K2HfClBr5 (space group I4mm, No. 107) was studied in TASK (remark: doubtful), where its harmonic average of the effective mass of holes over crystal directions equals 1.345 m_e.
PbSnSeTe (space group P4mm, No. 99) (-1.5% uniaxial deformation along [001]) was studied in PBEsol, where its ⟨ε_⊥⟩ equals 0.082 %.